Calculations on the band of the bend of CH bonded to two C and Hf (mixed with the C-C stretch of CH bonded to two C and Hf; the highest in wavenumber of 5 such; 2 modes per cell) at the reacting site before the step O-Hf(C5H5)(OH)2* + H2O → O-Hf(OH)3* + CpH (earlier: HfCp(NMe2)3 binds at O-H and loses NMe2 as HNMe2, then H2O replaces the grafted group's NMe2 with OH, releasing HNMe2 (twice)) on α-cristobalite SiO2(101) slab bearing 4.9 single silanols (≡Si-OH) per square nanometer of surface (A_cell = 1.6 nm²) with PBEsol (remark: not checked against measurements; rough, from few k-points) yield an absolute IR intensity A per cell (E ∥ surface, both directions summed) of 3.9 km/mol.
Calculations on the band of the Si-H stretch of SiH bonded to B, C and two Si (one mode per cell) at the reacting site after the step BH3(g) → BH2* + H* (at the two atoms of one dimer (bare Si and bare C)) on adsorbate-free Si(001)-(2x1) (A_cell = 2.4 nm²) with r²SCAN+rVV10 (remark: not checked against measurements; the product may have lower forms) yield a surface-normal component of the infrared intensity per cell of 12 km/mol.
With r²SCAN+rVV10, we obtain for the band of the C-C stretch of CH bonded to two C and Mo (mixed with the bend of CH bonded to two C and two Mo; the highest in wavenumber of 3 such; 2 modes per cell) at the reacting site after the step aniline → NHPh* + H* (aniline dissociates at a bond to H) on bare Mo(110) surface (A_cell = 1.1 nm²) (remark: not checked against measurements; the product may have lower forms) a surface-normal component of the infrared intensity per cell of 1.6 km/mol.